First-principles data

At the BEEF-vdW level, hcp aluminum (No. 194) shows a near-Fermi-level density of states (DOS, window half-width ≈ 0.4 eV) of 0.412 states/eV per atom. At the SevenNet-0 (machine-learned potential) level, FeCoNi6 (Cmcm) shows a formation energy from the elements of 0.00 eV/atom. At the r2SCAN meta-GGA level, a 2D sheet of Ge2Si10H3 shows an E_vac − E_CBM of 3.71 eV. At the HSEsol level, the TiV2 (1 1 0) surface (No. 139) (8.6-Å-thick slab) shows a calculated band gap of 0.00 eV. According to HSE06 hybrid DFT, the YCr6Ge6 (10-11) surface (No. 191) (3.9-Å-thick slab) (remark: doubtful: it includes the strain energy of another functional's geometry) has a surface energy γ of 1.66 J m⁻². At the PET-OMat-S (machine-learned potential) level, Ti2Co3NiGe4 (No. 21) shows a compression modulus of 148 GPa. At the DFT (PBEsol) level, Ru4Co5Ir3 (C2) shows an average volume per atom of 12.2 Å3/atom. According to r2SCAN meta-GGA, CsRb3F8 (No. 71) has a θD^el of 221.9 K. According to PET-OMat-S (machine-learned potential), Cu4Rh2Al9 (No. 146) has a formation energy from the elements of -0.47 eV/atom. According to HISS, the Ti6N2O (10-10) surface (No. 162) (4.5-Å-thick slab) has a near-Fermi-level density of states (DOS, window half-width ≈ 0.2 eV) of 0.511 states/eV per atom. According to SevenNet-0 (machine-learned potential), the (010) surface of HfSn2GeO8 (Immm) (10.0 Å film) has a surface energy γ of 0.84 J m⁻². According to DFT (PBEsol), Ag3Br2Cl2 (No. 2) (remark: without LO-TO splitting) has a highest optical phonon frequency at Γ of 224 cm-1. At the SevenNet-l3i5 (machine-learned potential) level, the (010) surface of CoNiTe4 (C2/m) (5.7 Å film) shows a surface energy γ of 0.50 J m⁻². At the DFT (PBEsol) level, substitutional La on the U site (La_U) in UAu2Al2 (No. 67) (1 in every 6 substituted) (remark: not the ground state) shows a substitutional energy of -2.49 eV. At the r2SCAN+D3(BJ) level, Ni5AsTeSe (No. 63) shows a D_calc of 7.890 g/cm3, a mean nearest-neighbour distance of 2.373 angstrom, a cell parameter a of 5.153 angstrom, a lattice parameter b of 18.07 angstrom, a lattice constant c of 5.199 angstrom and an average nearest-neighbor distance around Se (CN = 4) of 2.316 angstrom. At the PET-OMat-S (machine-learned potential) level, Nb2CuC (P63/mmc) shows an elastic constant C44 of 53.11 GPa, a Voigt-Reuss-Hill Poisson ratio ν_VRH of 0.326, a longitudinal acoustic velocity (polycrystalline average) of 5.658 km/s, a polycrystalline transverse sound velocity of 2.876 km/s and a θD^el of 396.0 K.